tetragonal Li2FeSiO4 (space group P-42c) was studied in r2SCAN+U, where its calculated minimum direct energy gap equals 2.96 eV.
monoclinic WNiIr (space group P21/m) was studied in DFT-r2SCAN, where its E_f equals -0.20 eV atom⁻¹.
tetragonal Li2MnHfF8 (space group I-4) was studied in DFT (HSE06), where its HSE06 starting-point band gap for G0W0 equals 6.99 eV.
Within DFT-r2SCAN, cubic Rb2AgCuF6 (space group Fm-3m) is found to have an E_f of -2.25 eV atom⁻¹.
Within r2SCAN+U, monoclinic CrBTeO5 (space group P21/m) is found to have a volume per atom of 11.9 Å^3/atom.
Within r2SCAN+U fit to orders, rhombohedral NiF3 (space group R-3) is found to have a spin-wave bandwidth (total-energy mapping method) of 38 meV, a Curie-Weiss temperature from energy mapping of 98 K and a spin-wave stiffness constant from a fit to the energies of magnetic configurations of 141 meV Å².
Within DFT-r2SCAN, Na4CuMn5O10 (space group C2/m) is found to have a density ρ of 4.50 g/cc and a cohesive energy (E_coh) of 4.58 eV atom⁻¹.
Within r2SCAN+rVV10, YTaBr8 (space group I-4) is found to have a volume per atom of 27.3 Å^3/atom.
Within DFT-r2SCAN, Y3Ni2Al2Si2 (space group Amm2) is found to have a magnetic moment of 0.00 μ_B/atom.
trigonal Zn2AuGaO4 (space group P3m1) was studied in DFT-r2SCAN, where its E_f equals -1.29 eV atom⁻¹.
Ni5ZnB4 (space group C2/m) was studied in DFT-PBE, where its bulk modulus B_0 equals 214 GPa.
Within DFT-r2SCAN, trigonal Ti4C3S (space group P3m1) (ISPIN = 1) is found to have a modulus of rigidity of 166 GPa and a Young modulus of 397 GPa.